With r2SCAN-D4//ωB97X-D3(BJ), we obtain for the gas-phase dissociative ionization e⁻ + ZnMe(SiCl3) → Zn(SiCl3) + CH3⁺ + 2 e⁻ (remark: not checked against measurements) a 0 K thermochemical threshold energy of 12.97 eV.
Calculations on the reaction NbCp(CO)2* → Nb(CO)2* + (Cp)* on Si-terminated NbSi2(10-12) with RPBE//rev-vdW-DF2 (remark: a much lower path may exist; DFT didn't follow the whole path) yield a forward activation barrier from the adsorbed reactant of 1.96 eV.
With transition-state theory on rev-vdW-DF2//r2SCAN+rVV10, we obtain for the reaction O-Hf(NEtMe)2(OH)* + H2O → O-Hf(NEtMe)(OH)2* + HNEtMe (co-reactant's ligand exchange; following O-H* + Hf(NEtMe)4 → O-Hf(NEtMe)3* + HNEtMe and then O-Hf(NEtMe)3* + H2O → O-Hf(NEtMe)2(OH)* + HNEtMe; the grafted Hf is bonded to one O and one OH of the surface) on α-cristobalite SiO₂(101) surface with a single-silanol density of 4.9 nm⁻² (lateral cell area of 1.63 nm²) (remark: r2SCAN+rVV10 missed its lab check on barriers; a lower path may exist) a log10 of the reaction rate per free site in s⁻¹ from the gas at 1 Torr and 100 °C of 4.8, a log10 of the reaction rate per free site in s⁻¹ from the gas at 1 Torr and 200 °C of 4.1, a log10 of the reaction rate per free site in s⁻¹ from the gas at 1 Torr and 300 °C of 3.6, a log10 of the reaction rate per free site in s⁻¹ from the gas at 1 Torr and 400 °C of 3.3, a log10[k(100 °C)/s⁻¹], starting from the adsorbed state of 5.9 and a log10[k(200 °C)/s⁻¹], starting from the adsorbed state of 7.2.
Calculations on an O atom (bonded to 1 In and 2 Ga at 1.86 to 2.07 Å) in amorphous InGaZnO₄ generated with a cooling rate of 270 K/ps (quenched sample no. 8, free of defects) with HSE06 on r2SCAN geometries (remark: such values missed their lab check; a learned potential made the glass) yield a ¹⁷O quadrupole coupling constant (C_Q) of 5.88 MHz.
With binary-encounter-Bethe (BEB) theory on Hartree-Fock orbitals with an ωB97M-V threshold, we obtain for gaseous Ta(OH) (name: hydroxotantalum) (remark: not checked against measurements; Hartree-Fock's electronic state may differ from DFT's) a k_ion (Maxwellian electrons, k_BT = 2 eV) of 1.3e-15 m³/s, a k_ion (Maxwellian electrons, k_BT = 3 eV) of 6e-15 m³/s, a k_ion (Maxwellian electrons, k_BT = 5 eV) of 2.4e-14 m³/s and a k_ion (Maxwellian electrons, k_BT = 10 eV) of 8.2e-14 m³/s.
Calculations on a surface Al atom (bonded to 6 Ni and 4 Al, and to O of the adsorbate; 0.1 Å above the adsorbate-free surface's top heavy atom; one of 2 alike) beside intact adsorbed O3 on clean (110) surface of NiAl (surface coverage 1.08 nm⁻²) with r2SCAN on r2SCAN+rVV10 geometries (remark: at best metastable, as a reacted form is lower) yield a Bader effective charge of aluminum in the ground state of 1.79 e and a QTAIM charge of Al in the presence of the core hole, including the hole's charge of 0.53 e.
Calculations on the bimolecular gas-phase insertion step SiH₂ + VOCl₃ → VO(SiH₂Cl)Cl₂ with ωB97M-V//ωB97X-D3(BJ) (remark: this method missed its lab check on transition metals' reaction enthalpies; a species has a lower, rearranged form) yield an enthalpy of reaction at 298 K of -225.6 kJ/mol, a ΔG of reaction at 100 °C and 1 bar of -171.7 kJ/mol, a ΔG of reaction at 200 °C and 1 bar of -156.3 kJ/mol, a ΔG of reaction at 300 °C and 1 bar of -140.8 kJ/mol and a ΔG of reaction at 400 °C and 1 bar of -125.3 kJ/mol.
Calculations on Hf₀.₅Zr₀.₅O₂:Gd (Pca2₁, 6.25% cation-site substitution, 1.56% of O sites vacant for charge balance) ((111) film, -1% biaxial strain, one Hf₁₅Zr₁₅Gd₂O₆₃ SQS) with r2SCAN+rVV10 (remark: not checked against measurements) yield a mean static dielectric constant at fixed strain of 22.4, an out-of-plane static dielectric constant at fixed strain of 22.8, a direction-averaged optical permittivity of 4.84, a static dielectric constant along the long a axis at fixed strain of 19.5, a static dielectric constant along b at fixed strain of 23.5 and a κ along the polar axis c (static, fixed strain) of 24.3.
With ωB97M-V with measured sublimation enthalpies, we obtain for the reaction Ru(acac)3(g) + 12 O2(g) → Ru(s) + 15 CO2(g) + 21/2 H2(g) (acac: acetylacetonate) (remark: this method missed its lab check) a ΔH_r at 298 K of -48.64 eV.
Calculations on a Si dangling bond (backed by two Ge and one O) with B in place of the Si near the interface of HfO2/SiO2 on Si0.75Ge0.25(001) strained to Si (0.4 Å into Si₀.₇₅Ge₀.₂₅ from interface 4, the lower-side (001) Si₀.₇₅Ge₀.₂₅–SiO₂ interface) with r2SCAN meta-GGA (remark: one site in one model; not checked against measurements) yield a passivation reaction energy (negative if exothermic) exchanging atoms with α-rhombohedral B and Si (Fermi level at mid-gap of Si0.75Ge0.25) of -0.33 eV.
With HSE06//r2SCAN+rVV10, we obtain for a single Ge adatom on bare Ge(100), with buckled dimers (p(2×2)) (remark: the same calculation in r2SCAN+rVV10 missed its lab check on barriers) an adatom migration barrier for hopping in the most favourable direction of 0.598 eV and an E_d (hopping, second easiest direction) of 1.185 eV.
With B2GP-PLYP-D3(BJ)//ωB97X-D3(BJ), we obtain for the gas-phase dissociation SnMe3Br → SnMe3 + Br (remark: not checked against measurements) a BDE at 0 K of 3.72 eV.
Calculations on the reaction MoCl5 → MoCl4* + Cl* at a full inhibitor layer of butanal (bound by butanal → C4H7O* + ½ H2; 5.6 per nm²), less one molecule per cell, on bare TiN(100) slab (slab cell with a surface area of 1.78 nm²) with optB88-vdW//r2SCAN+rVV10 (remark: not checked against measurements; a product has no bond to the surface, and might desorb; its electronic state is in doubt) yield an E(adsorbed products) − E(separated reactants) of -2.08 eV.
Calculations on an isolated W adatom on two pseudomorphic Nb layers grown on W(110) with RPBE (remark: the same calculation in r2SCAN+rVV10 missed its lab check on metal adatoms; the added element's arrangement is assumed) yield an adatom binding energy relative to the free atom (negative = bound) of -5.039 eV.
With HSE06 (partly with r2SCAN force constants) + T-matrix and Boltzmann transport, we obtain for a Te_C center in zinc-blende carborundum (1×10²⁰ cm⁻³ of defects in the +2 charge state, neglecting phonon-carrier scattering) (remark: the same calculation in r2SCAN missed its lab check on dopants that give free carriers; the defect's scattering is probably a little low; may not be converged in the phonon mesh) a lattice thermal conductivity κ_L at 300 K for a boundary mean free path of 20 nm of 28.9 W/m·K, a lattice thermal conductivity κ_L at 300 K for a boundary mean free path of 100 nm of 60.4 W/m·K and a lattice thermal conductivity κ_L at 300 K for a boundary mean free path of 1000 nm of 92.9 W/m·K.
With r2SCAN+rVV10, we obtain for BiCl₃ on the bare copper (111) surface (not dissociated, surface concentration 1.14E14 cm-2) (remark: at best metastable, as a reacted form is lower in r2SCAN+rVV10) a shortest adsorbate–surface Cl–Cu distance of 2.42 Å and a largest change in Bi-Cl bond length on adsorption of 0.118 Å.
With scalar-relativistic MP2, we obtain for the S–Cr pair (neutral atoms, isolated) (lowest electronic state found, classical scattering, repulsive part of the potential, vs. center-of-mass energy) (remark: not checked against measurements) a transport cross section at 100 eV of 3.00 Å², a transport cross section at 300 eV of 1.83 Å², a transport cross section at 1000 eV of 0.895 Å² and a transport cross section at 3000 eV of 0.405 Å².
Calculations on the ionization of C₇H₅O₃⁻ to its conjugate base C₇H₄O₃²⁻ and H⁺ in aqueous solution (ligand, in any protonation state: salicylate) with PBE0-D3(BJ)/SMD//B3LYP-D4 with no outer waters and a literature proton hydration energy (remark: the same calculation in ωB97M-V/SMD missed its lab check; the method's mean absolute error on like measurements is 3.8 log units) yield a pKa value at 25 °C of 23.1.
Calculations on tetragonal-phase (P4mm) PbZr₀.₅Ti₀.₅O₃(001) with RuO₂-terminated SrRuO₃(001) top and bottom contacts shorted together (17 cation planes thick, ending in PbO, ordered alloy, cubic perovskite SrRuO3 strained to fit the film, abrupt single-domain model, at the interface that the polarization points toward) with r2SCAN+rVV10 (remark: not checked against measurements) yield an areal density of Pb(film)–Ru(electrode) contacts of 25.2 per nm², a shortest Pb(film)–Ru(electrode) distance of 3.27 Å, a mean separation of film Pb and electrode Ru atoms in contact across the interface of 3.28 Å, an areal density of Pb(film)–Sr(electrode) contacts of 6.3 per nm², a shortest Pb(film)–Sr(electrode) distance of 3.73 Å and a mean separation of film Pb and electrode Sr atoms in contact across the interface of 3.73 Å.
With LAK, we obtain for LaTe2 in Pma2 (r2SCAN structure, axes b < a < c) (remark: without dispersion, so weakly bound layers or chains may lie too far apart; its Fermi surface is small, so slight doping could change this greatly) a (ρ₀λ)_a, constant mean free path of 363 ×10⁻¹⁶ Ω m², a b-axis ρ₀λ figure of merit in the constant-mean-free-path approximation of 645 ×10⁻¹⁶ Ω m², a product of bulk resistivity and electron mean free path for current along c, with constant mean free path of 2940 ×10⁻¹⁶ Ω m² and a ρ·λ (constant-MFP model, with ρ taken as 3/Tr σ) of 645 ×10⁻¹⁶ Ω m².
With ωB97M-V/SMD//B3LYP-D4, we obtain for the aqueous cleavage of the Si-O bond of SiH2(OH)-OSiH3 (a cluster model of hydrogen silsesquioxane) by HF2⁻ (3 further explicit waters, etchant at 1 mol/L, associative path) (remark: this method missed its lab check) a G_rel of the reactant complex (RC) at 25 °C, with the infinitely separated reactants set to zero of 21.1 kJ/mol, an activation free energy from the separated reactants to the first transition state (Si–F bond formation) at 25 °C of 41.4 kJ/mol, a ΔG(separated reactants → intermediate adduct) at 25 °C of 27.9 kJ/mol and a ΔG(separated reactants → product complex) at 25 °C of 2.2 kJ/mol.
Calculations on an O atom (bonded to 1 In, 2 Ga and 1 Zn at 1.85 to 2.62 Å) in amorphous In-Ga-Zn oxide (In:Ga:Zn = 2:2:1) (defect-free, quenched sample 6) with r2SCAN meta-GGA (remark: such values missed their lab check; a learned potential made the glass) yield a ¹⁷O quadrupole coupling constant (C_Q) of -4.06 MHz and an asymmetry parameter η of the electric field gradient tensor of 0.46.
With ωB97M-V/SMD//B3LYP-D4, we obtain for the SiH(SiH₃)₂-H + HO₂⁻ reaction (aqueous Si-H oxidation, cluster model of Si) (1 further explicit water, etchant at 1 mol/L, multistep oxidation) (remark: this method missed its lab check; in ωB97M-V/SMD it lies below a neighboring minimum, so is no barrier from that side; with so few waters the separated reactants lie too high, so the etchant seems too reactive) an activation free energy from the separated reactants to the first transition state (Si–O bond formation) at 25 °C of 23.0 kJ/mol.
Calculations on PCl3 adsorbed on OH-terminated amorphous HfO₂ (6.7 OH nm⁻²) (slab cell with a surface area of 1.19 nm²) with r2SCAN+rVV10 (remark: one patch of a glass that a learned potential made) yield a nearest-neighbour distance from the molecule's Cl to surface Hf of 3.19 Å, a maximum relative elongation of the molecule's P–Cl bonds on adsorption of 3 % and an adsorbate net charge from Bader analysis of -0.04 e.
With DFT-LDA, we obtain for wurtzite AlN with Lu on 33.3% of the cation sites ((0001) film at -2% biaxial strain, one quasi-random Al32Lu16N48 cell) (remark: not checked against measurements) a basal-plane static dielectric constant at fixed strain of 9.51 and a static dielectric constant along c at fixed strain of 11.54.
Calculations on Si at an Ta site in a-TaC (averaged over sites) with PBEsol on r2SCAN geometries (remark: not checked against measurements; a learned potential made the glass; some hops differ from the host atom's; only 2 sites gave a value; sites were chosen for an easy hop of the host's atom) yield a dopant–vacancy pair binding energy, adjacent Ta vacancy, positive if attractive of 0.42 eV and a ΔE_a vs Ta self-diffusion, vacancy hop (barrier difference − binding) of -1.75 eV.
With ωB97M-V//r2SCAN+rVV10, we obtain for ZrCl4 adsorbed on fluorinated β-Ga2O3(010), with 2.9 terminal F and 8.7 bridging F per nm² (coverage 0.73 per nm², intact) (remark: not checked against measurements; the surface is metastable, as it has a lower form; a bond of the surface opens) an adsorption energy (negative if bound) of -2.32 eV.
Calculations on the splitting of the silicon model compound Si(OH)F₂-SiH₃ at the Si-Si bond by HF in water (extra explicit waters: 3, etchant: 1 M, mechanism: associative) with ωB97M-V/SMD//B3LYP-D4 (remark: this method missed its lab check) yield a ΔG‡ at 25 °C (maximum rise in G from the reactants or any prior minimum) of 96.4 kJ/mol, a log10 of the per-bond transition state theory rate in s⁻¹ at 25 °C in 1 M etchant of -4.1 and a log k_2 (Eyring, per bond, k_2 in M⁻¹ s⁻¹, 25 °C, infinite dilution) of -4.1.
With ωB97M-V/SMD//B3LYP-D4, we obtain for the second transition state in the aqueous oxidation of the Si-C bond of Si(OSiH3)3-CH3 (a cluster model of a low-k organosilicate) by H2SO5 (3 further explicit waters, etchant at 1 mol/L, its parts already together, multistep oxidation; at this point: C-O forms, Si-C breaks, O-O breaks and H transfer) (remark: probably too high, as this functional overestimates saddles with a long O-O bond) a Wiberg bond index of the Si–C bond to the leaving group of 0.58, a charge of the central Si in Knizia's intrinsic atomic orbital scheme of 1.80 e and an IAO charge on the leaving C of -0.79 e.
Calculations on an O atom (bonded to 2 Ga and 1 Zn at 1.85 to 2.06 Å) in amorphous In-Ga-Zn-O (In:Ga:Zn = 2:1:1) (quenched sample no. 1, free of defects) with LAK on r2SCAN geometries (remark: such values missed their lab check; a learned potential made the glass) yield a ¹⁷O quadrupole coupling constant (C_Q) of 4.21 MHz.
With rev-vdW-DF2, we obtain for an overlayer of CN on Si-terminated TiSi(210) (b < c < a setting) (lateral cell area: 0.97 nm²) a work function at a coverage of 9.2 per nm² of 7.43 eV and a Δq_Bader per adsorbate (mean, negative for electron gain) at 9.2 nm⁻² of -1.08 e.
With DFT-LDA, we obtain for polar orthorhombic (Pca21) Hf0.5Zr0.5O2 with Ge on 6.25% of the cation sites (clamped to the polar phase's (001) plane at -1% biaxial strain, in its own lowest orientation, one quasi-random Hf15Zr15Ge2O64 cell) (remark: not checked against measurements) a shortest edge length of the pseudo-cubic unit cell of 4.927 Å, an intermediate pseudocubic lattice parameter of 5.037 Å and a largest pseudocubic lattice parameter of 5.162 Å.